Silver on the platinum site (Ag_{Pt}) in diplatinum silicide (I4/mmm) (1 in every 16 substituted) was studied in PET-OMat-S (machine-learned potential), where its substitutional energy equals 1.61 eV.
the (100) Mg2Zn3S5 surface (Imm2) (3.9 Å thick) was studied in HSE06, where its surface energy σ equals 0.42 J/m2.